Calculated properties

We ran r2SCAN ΔSCF on a Ga atom (with a share of the trapped electrons; neighbours O at 1.90 and 1.95 Å; H at 1.68 Å; nearest metal Ga at 2.47 Å; 1.2 Å from the defect) at an O vacancy with one H 2.4 Å away (charge -1; as H on metal; the missing O was bonded to 4 Ga; the metals nearest to the vacant site are Ga at 1.2 Å, Ga at 1.5 Å, Ga at 3.2 Å, Ga at 3.4 Å and Ga at 3.4 Å) in amorphous Ga2O3 (a-Ga2O3) (remark: not checked against measurements; a learned potential made the glass; metals trap two of the electrons; without the cell's charged background, about 0.2 eV higher per unit of positive charge) and found that its Ga 2p binding energy relative to the average for gallium in the defect-free film is -0.02 eV.

When a Ga atom (neighbours O at 1.82, 1.82, 1.82 and 1.95 Å; nearest metal Ga at 3.00 Å; 2.41 Å from the defect) at interstitial H (charge +1; as a hydroxyl; nearest metals Ga at 2.4 Å, Ga at 2.4 Å, Ga at 2.4 Å, Ga at 2.5 Å and Ga at 2.9 Å) in amorphous Ga-Zn-O with Ga:Zn = 5:1 is calculated with HSE06 ΔSCF on r2SCAN geometries (remark: not checked against measurements; a learned potential made the glass; without the cell's charged background, about 0.2 eV higher per unit of positive charge), the Ga 2p binding energy relative to the average for gallium in the defect-free film is 0.48 eV.

We ran LAK ΔSCF on r2SCAN geometries on a Ga atom (neighbours O at 1.88, 1.93, 1.95, 1.98 and 2.06 Å; nearest metal Ga at 2.93 Å) in amorphous In-Ga-O with In:Ga = 1:1 (defect-free, quenched sample 8) (remark: not checked against measurements; a learned potential made the glass) and found that its Ga 2p binding energy relative to the average for gallium in the defect-free film is -0.38 eV.

We ran LAK ΔSCF on r2SCAN geometries on the nearest metal to an H on metal at an O vacancy holding two H (charge +2) in amorphous In-Ga-O with In:Ga = 3:1 (remark: not checked against measurements; a learned potential made the glass; without the cell's charged background, about 0.2 eV higher per unit of positive charge; some sites include a lasting rearrangement of the glass) and found that its ΔEB(Ga 2p) relative to the Ga average in the defect-free film (mean of 5 sites where the atom is Ga) is 0.18 eV, its ΔEB(Ga 2p) relative to the Ga average in the defect-free film (minimum of 5 Ga sites) is -0.18 eV and its maximum ΔEB(Ga 2p) over 5 Ga-occupied sites, referenced to the mean for Ga in the defect-free film is 0.53 eV.

We ran HSE06 ΔSCF on r2SCAN geometries on a Ga atom (neighbours O at 1.81, 1.82, 1.83 and 1.88 Å; nearest metal Zn at 3.12 Å; 2.46 Å from the defect) at interstitial H (charge +1; as a hydroxyl; nearest metals Zn at 2.5 Å, Ga at 2.5 Å, Ga at 2.5 Å, Ga at 2.6 Å and Zn at 2.8 Å) in amorphous Ga-Zn-O with Ga:Zn = 1:1 (remark: not checked against measurements; a learned potential made the glass; includes a lasting rearrangement of the glass; without the cell's charged background, about 0.2 eV higher per unit of positive charge) and found that its Ga 2p binding energy relative to the average for gallium in the defect-free film is 0.34 eV.

When the nearest metal to an H on metal at an O vacancy holding one H (charge -1; with two electrons trapped on metals) in amorphous Ga-Zn-O with Ga:Zn = 1:2 is calculated with HSE06 ΔSCF on r2SCAN geometries (remark: not checked against measurements; a learned potential made the glass; without the cell's charged background, about 0.2 eV higher per unit of positive charge; some sites may ionize in a larger cell; some sites include a lasting rearrangement of the glass; most sites are probably less stable than at charge +1), the ΔEB(Ga 2p) relative to the Ga average in the defect-free film (mean of 10 sites where the atom is Ga) is -0.11 eV, the ΔEB(Ga 2p) relative to the Ga average in the defect-free film (minimum of 10 Ga sites) is -0.67 eV, the maximum ΔEB(Ga 2p) over 10 Ga-occupied sites, referenced to the mean for Ga in the defect-free film is 0.74 eV, the ΔEB(Zn 2p) relative to the Zn average in the defect-free film (mean of 13 sites where the atom is Zn) is -0.08 eV, the ΔEB(Zn 2p) relative to the Zn average in the defect-free film (minimum of 13 Zn sites) is -0.31 eV and the maximum ΔEB(Zn 2p) over 13 Zn-occupied sites, referenced to the mean for Zn in the defect-free film is 0.27 eV.

We ran HSE06 ΔSCF on r2SCAN geometries on a Ga atom (with a share of the trapped electrons; neighbours O at 1.92, 1.96 and 1.98 Å; nearest metal In at 2.78 Å; 1.61 Å from the defect) at an O vacancy (charge 0; the missing O was bonded to 3 In and 1 Ga; nearest metals Ga at 1.6 Å, In at 1.8 Å, In at 2.6 Å, In at 2.7 Å and Ga at 3.2 Å) in amorphous multicomponent oxide with In, Ga and Zn cations in a mole ratio of 1:4:1 (remark: not checked against measurements; a learned potential made the glass) and found that its Ga 2p binding energy relative to the average for gallium in the defect-free film is -0.18 eV.

We ran LAK ΔSCF on r2SCAN geometries on a Ga atom (neighbours O at 1.81, 1.95 and 1.96 Å; H at 1.54 Å; nearest metal Ga at 3.11 Å; 1.54 Å from the defect) at an O vacancy holding one H (charge -1; as H on metal; the missing O was bonded to 3 Ga; nearest metals Ga at 1.9 Å, Ga at 2.2 Å, Ga at 2.5 Å, Ga at 2.5 Å and Ga at 2.9 Å) in amorphous In-Ga-O with In:Ga = 1:2 (remark: not checked against measurements; a learned potential made the glass; metals trap two of the electrons, and in HSE06 such forms are almost never as stable as charge +1; includes a lasting rearrangement of the glass; without the cell's charged background, about 0.2 eV higher per unit of positive charge) and found that its Ga 2p binding energy relative to the average for gallium in the defect-free film is -0.19 eV.